Simulation summary

NbCuBa2O6 in Fm-3m
functional: r2SCAN
mass per unit volume: 6.68 g/cc
E_coh: 5.68 eV per atom

TmIn2Sn in P4/mmm
functional: r2SCAN
mass per unit volume: 8.78 g/cc
E_hull (compound itself excluded from the hull): 18 meV atom⁻¹
N(E_F): 0.42 per eV per atom

ordered Cs1.25Na0.75Se in R3
functional: PBE
mass per unit volume: 3.36 g/cc
E_hull (compound itself excluded from the hull): 68 meV atom⁻¹
E_coh: 2.48 eV per atom

CoScP in Pnma, spin polarization neglected
functional: r2SCAN
mass per unit volume: 5.53 g/cc
E_coh: 5.17 eV per atom
N(E_F): 0.747 per eV per atom

Ni4Li3O8 in C2/m
functional: r2SCAN+U
mass per unit volume: 4.80 g/cc

Ag3CsS2 in C2/m
functional: PBE
mass per unit volume: 5.73 g/cc
E_hull (compound itself excluded from the hull): 81 meV atom⁻¹
E_coh: 2.80 eV per atom

Sn2BF7 in C2/m
functional: r2SCAN+rVV10
mass per unit volume: 4.26 g/cc
E_hull (compound itself excluded from the hull): 7 meV atom⁻¹
E_coh: 4.67 eV per atom

Mg5Ni2Co3O9 in Pmm2
functional: r2SCAN
mass per unit volume: 5.24 g/cc
E_hull (compound itself excluded from the hull): 88 meV atom⁻¹
E_coh: 5.02 eV per atom
N(E_F): 0.08 per eV per atom

LiMn2P2O8 in C2
functional: r2SCAN+U
mass per unit volume: 3.03 g/cc
E_hull (compound itself excluded from the hull): 91 meV atom⁻¹

CsF3 in Pnnm
functional: r2SCAN
mass per unit volume: 3.13 g/cc
E_hull (compound itself excluded from the hull): 23 meV atom⁻¹
E_coh: 2.38 eV per atom

MnLiCs2H6 in P-3m1
functional: r2SCAN
mass per unit volume: 3.39 g/cc
E_hull (compound itself excluded from the hull): -22 meV atom⁻¹
E_coh: 2.32 eV per atom

AlPO4 in C2
functional: r2SCAN
mass per unit volume: 1.43 g/cc
E_hull (compound itself excluded from the hull): 26 meV atom⁻¹
E_coh: 5.89 eV per atom
experiment: AlPO4 (phase not stated): density 2.56 g/cm³ (specific gravity)

GaCoLuO4 in R3m
functional: r2SCAN+U
mass per unit volume: 7.27 g/cc
E_hull (compound itself excluded from the hull): 23 meV atom⁻¹

Co2YLuGe4 in Pmma
functional: r2SCAN
mass per unit volume: 8.11 g/cc
E_hull (compound itself excluded from the hull): 27 meV atom⁻¹
E_coh: 4.74 eV per atom
N(E_F): 0.42 per eV per atom

Na2BaMnP2O8 in P-3m1
functional: r2SCAN+U
mass per unit volume: 3.97 g/cc

Bi6PbTe10 in R-3m
functional: r2SCAN+rVV10
mass per unit volume: 7.66 g/cc
E_hull (compound itself excluded from the hull): -1 meV atom⁻¹
E_coh: 2.85 eV per atom